trigonal La2O3(0001) covered by cubic LuMg(111) | r2SCAN+rVV10 | closest atomic contact across the interface 2.05 angstrom | interface dipole potential 0.751 eV
hexagonal AlN(0001)A covered by cubic CoSi(111) | r2SCAN+rVV10 | closest atomic contact across the interface 1.82 angstrom | interface dipole potential 2.27 eV